Task: estimate the r2SCAN+rVV10 result for H2(ads) on clean Cu(100) (coverage 0.99 per nm², intact) (remark: this method missed its lab check).
Answer: adsorption energy, negative when adsorption is favourable -0.08 eV